Calculated properties

a monoclinic K2HgTe2(010) slab in C2/m, monoclinic (10.6 Å film) was studied in HISS (remark: doubtful: it includes the strain energy of another functional's geometry), where its surface energy per unit area equals 0.12 J/m2.

Within HSEsol, a tetragonal IrCo8(001) slab in I4/mmm, tetragonal (3.5 Å film) (remark: doubtful: it includes the strain energy of another functional's geometry) is found to have a surface energy per unit area of 2.38 J/m2.

The (10-10) surface of YSeF in P63/mmc (7.0 Å film) was studied in HISS+SOC (remark: doubtful: it includes the strain energy of another functional's geometry), where its surface energy per unit area equals 0.81 J/m2.

a monoclinic TiNb4(100) slab in C2/m, monoclinic (13.4 Å film) was studied in PET-OMAD-S (machine-learned potential), where its surface energy per unit area equals 2.34 J/m2.

a hexagonal Y3Ir2AgIn3(10-10) slab in P-62m, hexagonal (13.1 Å film) was studied in PET-OMat-S (machine-learned potential), where its surface energy per unit area equals 1.07 J/m2.

Within SCAN+rVV10, a monoclinic ordered CdS0.4Se0.4Te0.2(010) slab in Cm, monoclinic (4.3 Å film) (remark: doubtful: it includes the strain energy of another functional's geometry) is found to have a surface energy per unit area of 0.38 J/m2.

Within DFT (PBEsol), the (10-10) surface of kotulskite (PdTe) in P63/mmc (14.4 Å film) is found to have a surface energy per unit area of 0.59 J/m2.

Within HSEsol, a monoclinic Sr2Pd2In3(001) slab in C2/m, monoclinic (20.9 Å film) (remark: doubtful: it includes the strain energy of another functional's geometry) is found to have a surface energy per unit area of 0.96 J/m2.

The (001) surface of Ca2WO5 in C2 (16.1 Å film) was studied in SevenNet-0 (machine-learned potential), where its surface energy per unit area equals 0.62 J/m2.

a tetragonal Mo2RuCu(110) slab in P4mm, tetragonal (4.5 Å film) was studied in MACE-MPA-0 (machine-learned potential), where its surface energy per unit area equals 1.80 J/m2.

Within HSE03, the (11-20) surface of HfCu2 in P6/mmm (12.7 Å film) (remark: doubtful: it includes the strain energy of another functional's geometry) is found to have a surface energy per unit area of 1.94 J/m2.

a monoclinic Au2Cu3Al2(001) slab in C2/m, monoclinic (12.6 Å film) was studied in PET-OMAD-S (machine-learned potential), where its surface energy per unit area equals 1.20 J/m2.

Within r2SCAN meta-GGA, a L21 VNi2Al(110) slab (6.1 Å film) is found to have a surface energy per unit area of 2.14 J/m2.

Within PET-OMat-S (machine-learned potential), an orthorhombic HfZn2Ga2(001) slab in Cmcm, orthorhombic (7.7 Å film) is found to have a surface energy per unit area of 1.32 J/m2.

Within r2SCAN meta-GGA, a monoclinic Hf2Se3(010) slab in C2/c, monoclinic (5.6 Å film) is found to have a surface energy per unit area of 0.75 J/m2.

Within MACE-MPA-0 (machine-learned potential), a hexagonal Sc4ZnC2Bi(11-20) slab in P-6m2, hexagonal (6.7 Å film) is found to have a surface energy per unit area of 1.16 J/m2.

Within DFT (PBEsol), a monoclinic In3P2As(100) slab in C2, monoclinic (12.6 Å film) is found to have a surface energy per unit area of 0.65 J/m2.

Within r2SCAN meta-GGA, a tetragonal Ca2Ag(100) slab in I4/mcm, tetragonal (14.8 Å film) is found to have a surface energy per unit area of 0.69 J/m2.

The (001) surface of Ni4Al in Imma (11.9 Å film) was studied in HSE06 hybrid DFT (remark: doubtful: it includes the strain energy of another functional's geometry), where its surface energy per unit area equals 1.75 J/m2.

Within MACE-MPA-0 (machine-learned potential), a monoclinic FeAuSb4(010) slab in P21/c, monoclinic (12.8 Å film) is found to have a surface energy per unit area of 0.52 J/m2.

a monoclinic Ca2CuGe2(010) slab in C2/m, monoclinic (4.3 Å film) was studied in PET-OMAD-S (machine-learned potential), where its surface energy per unit area equals 0.94 J/m2.

Within r2SCAN meta-GGA, an orthorhombic YScIr(001) slab in Pnma, orthorhombic (17.1 Å film) is found to have a surface energy per unit area of 1.20 J/m2.

a tetragonal RhCo(110) slab in P4/mmm, tetragonal (9.2 Å film) was studied in PET-OMat-S (machine-learned potential), where its surface energy per unit area equals 2.30 J/m2.

Within MACE-MPA-0 (machine-learned potential), a hexagonal Ru4Rh3Ni(11-20) slab in P-6m2, hexagonal (6.7 Å film) is found to have a surface energy per unit area of 2.79 J/m2.

The (0001) surface of Ni2Se3 in R-3c (10.4 Å film) was studied in r2SCAN meta-GGA (remark: doubtful: it includes the strain energy of another functional's geometry), where its surface energy per unit area equals 0.17 J/m2.

Within DFT-LDA, a monoclinic sodium hexafluoroscandate(001) slab (4.1 Å film) (remark: doubtful: it includes the strain energy of another functional's geometry) is found to have a surface energy per unit area of 0.63 J/m2.

The (0001) surface of Mg3Zr4 in P63/m (5.0 Å film) was studied in HSE03 (remark: doubtful: it includes the strain energy of another functional's geometry), where its surface energy per unit area equals 1.22 J/m2.

Within DFT (PBEsol), a hexagonal Mn4AuC2As(11-20) slab in P-6m2, hexagonal (5.9 Å film) is found to have a surface energy per unit area of 2.03 J/m2.

The (010) surface plane of orthorhombic GaTaO4 (gallium orthotantalate) in Pna21, orthorhombic (9.3 Å film) was studied in MACE-MPA-0 (machine-learned potential), where its surface energy per unit area equals 1.44 J/m2.

a hexagonal SrZn2(10-11) slab in P6/mmm, hexagonal (14.2 Å film) was studied in r2SCAN meta-GGA, where its surface energy per unit area equals 0.65 J/m2.

Within PET-OMat-S (machine-learned potential), a tetragonal LaNi4In6(001) slab in I-42m, tetragonal (14.2 Å film) is found to have a surface energy per unit area of 1.05 J/m2.

Within TM, a cubic ThNiPb(110) slab in F-43m, cubic (11.6 Å film) (remark: doubtful: it includes the strain energy of another functional's geometry) is found to have a surface energy per unit area of 1.56 J/m2.